Computed values

We ran DFT (PBEsol) on wurtzite AlN with Gd on 8.33% of the cation sites ((0001) film at 0% biaxial strain, one quasi-random Al44Gd4N48 cell, single domain) (remark: the same calculation in r2SCAN+rVV10 missed its lab check) and found that its piezoelectric constant d33,f of a clamped film (along its normal) is 5.56 pm/V. We ran r2SCAN+rVV10 on MoF6 adsorbed on a full inhibitor layer of 3-hexyne (bound by hexyne → C6H9* + ½ H2; 2.8 per nm²), less one molecule per cell, on bare TiN(100) (1.78 nm² cell) (remark: not checked against measurements; its electronic state is in doubt) and found that its molecular adsorption energy (negative if bound) is -4.96 eV.